{"formula": "Bi2VO5", "sg": "I4mm", "xc": "r2SCAN+U+rVV10", "volume [Å³ per atom]": 14}